Calculated properties

r2SCAN+rVV10 predicts that the band of the C-C stretch of CH bonded to two C and Hf (mixed with the bend of CH bonded to two C and Hf; the higher in wavenumber of 2 such; 4 modes per cell) at the reacting site after the step O-H* + HfCp2Cl2 → O-Hf(C5H5)2Cl* + HCl on α-cristobalite SiO2(101) surface with 4.9 single silanol groups per nm² (in-plane cell area of 1.6 nm²) (remark: not checked against measurements; the product may have lower forms) has an absolute IR intensity A per cell (E-field perpendicular to the surface) of 1.4 km/mol. r2SCAN+rVV10 predicts that the band of the antisymmetric deformation of CH3 bonded to Si (6 modes per cell) at the reacting site after the step O-H* + SiMe3(NMe2) → O-SiMe3* + HNMe2 on amorphous InGaZnO4 with 6.9 OH/nm² (in-plane cell area of 1.2 nm²) (remark: not checked against measurements; one small patch, and a learned potential made the glass; the product may have lower forms) has an absolute IR intensity A per cell (E-field perpendicular to the surface) of 4.4 km/mol. rev-vdW-DF2 predicts that the band of the Si-H stretch of SiH bonded to three Si (the higher in wavenumber of 2 such; one mode per cell) at the reacting site after the step SiH3CH3(g) → SiH3* + CH3* (at two bonded surface atoms (bare Si and bare Si)) on (110)-oriented silicon with hydrogen surface termination outside the reaction site (in-plane cell area of 1.3 nm²) (remark: not checked against measurements; the product may have lower forms) has an absolute IR intensity A per cell (E-field perpendicular to the surface) of 6.6 km/mol. rev-vdW-DF2 gives the band of the O-H stretch of weakly hydrogen-bonded OH bonded to two Al (the lower in wavenumber of 2 such; one mode per cell) at the reacting site before the step O-SiMe3* + ZnEt2 → O-ZnEt* + SiMe3Et (earlier: SiMe3(NMe2) binds at O-H and loses NMe2 as HNMe2) on α-Al2O3(0001) (hydroxylated, bridging OH: 15.3 nm⁻²) (in-plane cell area of 1.4 nm²) (remark: not checked against measurements) an absolute IR intensity A per cell (E-field perpendicular to the surface) of 4.7 km/mol. rev-vdW-DF2 predicts that the band of the N-H stretch of NH bonded to three Hf (one mode per cell) at the reacting site after the step N-H* + HfCl4 → N-HfCl3* + HCl on aminated m-HfO2(001) carrying 3.8 μ2-NH2 and 3.8 μ2-OH per nm² (in-plane cell area of 1.1 nm²) (remark: not checked against measurements; the product may have lower forms) has an absolute IR intensity A per cell (E-field perpendicular to the surface) of 0.1 km/mol. DFT (PBEsol) gives the band of the rock of CH3 bonded to Ru (the lower in wavenumber of 2 such; one mode per cell) at the reacting site after the step InMe3 → InMe2* + Me* on Ru(0001)-(2×2)-O (hcp hollow, 1/4 ML) (in-plane cell area of 1.0 nm²) (remark: not checked against measurements; another conformer than in r2SCAN+rVV10; the product may have lower forms) an absolute IR intensity A per cell (E-field perpendicular to the surface) of 3.7 km/mol. rev-vdW-DF2 gives the band of the rock of CH3 bonded to three Mo (the higher in wavenumber of 2 such; one mode per cell) at the reacting site before the step Me* → CH2* + H* (earlier: Me is adsorbed alone) on bare Mo(110) (1.1 nm² cell) (remark: not checked against measurements) an absolute IR intensity A per cell (E-field perpendicular to the surface) of 0.0 km/mol. r2SCAN+rVV10 predicts that the band of the Si-N stretch of NH bonded to Hf and Si (one mode per cell) at the reacting site after the step N-H* + Hf(NMe2)4 → N-Hf(NMe2)3* + HNMe2 on amorphous Si3N4 surface terminated with 4.3 NH2 and 4.3 NH groups per nm² (in-plane cell area of 1.2 nm²) (remark: not checked against measurements; one small patch, and a learned potential made the glass; the product may have lower forms) has an absolute IR intensity A per cell (E-field perpendicular to the surface) of 58 km/mol.